When the reaction O-H* + MoOF4 → O-MoOF3* + HF at a full inhibitor layer of acetic acid (bound by AcOH + OH* → C2H3O2* + H2O; 3.4 per nm²) on amorphous SiO2 film surface with an areal OH density of 4.1/nm² (1.45 nm² cell, gas at 10 Pa) is calculated with transition-state theory on rev-vdW-DF2//r²SCAN+rVV10 (remark: not checked against measurements; one patch of a glass that a learned potential made; the slab has a lower form; with estimated vibrations), the log10 of the rate constant from the adsorbed state in s⁻¹ at 400 °C is -0.5.